Calculated properties

| crystal | case | method | remark | result |
|---|---|---|---|---|
| a-SiO2 (4.1 OH/nm²) | N atom (in a molecule with no bond to the surface; bonded to 2 C and Sn; one of 3 alike) of intact adsorbed Sn(NMe2)4, at a coverage of 0.69/nm² | r2SCAN ΔSCF on r2SCAN+rVV10 geometries | its lab check passed, but had no case like this; one small patch, and a learned potential made the glass; the surface is metastable, as it has a lower form; at best metastable, as a reacted form is lower | N 1s binding energy (referenced to the vacuum level of the adsorbate-free surface, calibrated to one measured line) 404.08 eV |
| amorphous InGaZnO4 with a low mass density of 5.53 g cm⁻³ | O atom (bonded to 1 Ga and 3 Zn; 2.80 Å from the defect) at an O vacancy holding one H (charge -1; as H on metal; the missing O was bonded to 1 In, 1 Ga and 1 Zn; nearest metals Ga at 1.8 Å, Zn at 1.9 Å, In at 2.6 Å, Ga at 2.8 Å and Ga at 3.4 Å) | r2SCAN | such values missed their lab check; a learned potential made the glass; metals trap two of the electrons, and in HSE06 such forms are almost never as stable as charge +1 | NQCC C_Q for ¹⁷O -2.19 MHz; η_Q 0.33 |
| elementary step cyclo[CH2CH2CH2CH2CH2CH2CHCH]* → cyclo[CH2CH2CH2CHCH2CH2CHCH]* + H* on the Ru(0001) surface | - | r2SCAN+rVV10//rev-vdW-DF2 | not checked against measurements | ΔE_rxn (species adsorbed separately) -0.19 eV |
| clean Si(001)-(2×1) with rebonded SB steps | reaction Si3H8(g) → SiH(SiH3)2* + H* (dissociative adsorption) at two neighbouring rebonded atoms at a step's foot (bare Si and bare Si), 4.73 nm² supercell | r2SCAN+rVV10 | not checked against measurements; a structure isn't fully relaxed; other bonds change too; the steps were kept buckled, though a level form with spins is lower in some methods | E(product) − E(separated reactants) -2.87 eV |
| P-decorated Σ9 (221)[1-10] symmetric tilt grain boundary in bcc Mo | sitting substitutionally on Mo positions, solute excess counted as 1.12 solute atoms per nm² | PBEsol + Landauer transport | the same calculation in r2SCAN missed its lab check on pure metals' clean boundaries; may not be converged | change in specific resistance relative to the clean grain boundary -0.031 fΩ m²; areal resistance 0.814 fΩ m²; average probability of electron reflection 50.2 %; Landauer–Büttiker conductance per unit area 0.6165 ×10¹⁵ S/m² |
| a-Al2O3 (7.2 OH/nm²) | C atom (bonded to H and 2 C; one of 4 alike) of intact adsorbed benzotriazole, at a coverage of 0.90/nm² | r2SCAN ΔSCF on r2SCAN+rVV10 geometries | its lab check passed, but had no case like this; one small patch, and a learned potential made the glass; the surface is metastable, as it has a lower form | C 1s binding energy (referenced to the vacuum level of the adsorbate-free surface, calibrated to one measured line) 290.59 eV |
| clean Si(001)-2×1 terminated by a monolayer of Ge | reaction GeH4(g) → GeH3* + H* (dissociative adsorption) at the two atoms of one dimer (bare Ge and bare Ge), 2.36 nm² supercell | HSE06-D3(BJ)//r2SCAN+rVV10 | r2SCAN+rVV10 missed its lab check on barriers | activation barrier from the adsorbed state 0.67 eV; E_TS relative to separated reactants 0.21 eV; E_a,rev 2.02 eV; energetic span of the reaction path (largest rise from any state to a later one) 0.67 eV |
| single Ga atom on freestanding pristine monolayer 1H-WSe2 | - | r2SCAN+rVV10 | this method missed its lab check | adsorption energy at the most stable site, relative to the isolated atom (positive = bound) 0.85 eV; transition-state energy for penetration relative to the free atom 2.60 eV; energy relative to bulk Ga at its deepest site 2.18 eV; ΔE_TS for passing through the sheet (ref. bulk Ga) 5.63 eV |